Simulation summary

[r²SCAN] orthorhombic cobalt monophosphide, (100) facet, 7.5 Å film: electron work function = 5.19 eV
[vdW-DF-cx] WMoSi₄ (Cmmm), (010) facet, 11.7 Å film: electron work function = 4.58 eV